DFT results

r²SCAN+rVV10 predicts that the reaction aniline → NHPh* + H* (by N-H scission) on bare (111) face of rhodium (lateral cell area: 0.99 nm²) (remark: r2SCAN+rVV10's magnetism here may be an artefact) has a partial charge of the reacting Rh atom at the transition state from Bader analysis of 0.09 e, a partial charge of the reacting N atom at the transition state from Bader analysis of -1.08 e and a partial charge of the reacting H atom at the transition state from Bader analysis of 0.16 e.